First-principles data

## C_Si defect near the polar-face SiO₂/4H-SiC interface, 5.8 Å into the 4H-SiC from interface 1, the Si face, (0001), of 4H-SiC against SiO2, at a site bonded to 4 C
HSE06 results
remark: one site in one model; one charge is only metastable; this method missed its lab check
+1/0 CTL referenced to the 4H-SiC VBM: -0.19 eV
EC − E(+1/0) for 4H-SiC: 3.33 eV
(+1/0) charge transition level above the VBM of amorphous SiO₂: 1.90 eV
(+1/0) charge transition level below the CBM of amorphous SiO₂: 5.58 eV